DFT results

HSE06 on r²SCAN geometries predicts that an O atom (bonded to 1 In, 1 Ga and 1 Zn; 3.32 Å from the defect) at an O vacancy (charge +2; the missing O was bonded to 2 Ga and 1 Zn; nearest metals Ga at 2.1 Å, Zn at 2.2 Å, Ga at 2.6 Å, Zn at 3.0 Å and In at 3.2 Å) in amorphous form of InGaZnO₄ (remark: such values missed their lab check; a learned potential made the glass) has a C_Q(¹⁷O) of 5.69 MHz.